C3H10Cl5Hg2N in P-1 was studied in r²SCAN+rVV10, where its heat of formation equals -0.47 eV per atom.
tetragonal Rb3MgBr5 in I4/mcm was studied in r²SCAN+rVV10, where its heat of formation equals -1.91 eV per atom.
triclinic C14H12O2 in P-1 was studied in r²SCAN+rVV10, where its heat of formation equals -0.14 eV per atom.
rhombohedral In3Sn3Se8 in R-3m was studied in r²SCAN+rVV10, where its heat of formation equals -0.47 eV per atom.
rhombohedral Fr3YbF6 in R-3m was studied in r²SCAN, where its heat of formation equals -3.38 eV per atom.
Within r²SCAN, tetragonal ScAl8 in I4/mmm is found to have a heat of formation of -0.11 eV per atom.
Within r²SCAN, tetragonal LaY2GaN in P4/mmm is found to have a heat of formation of -1.02 eV per atom.
monoclinic Sr2PuHfO6 in C2/m was studied in r²SCAN+U, where its heat of formation equals -3.54 eV per atom.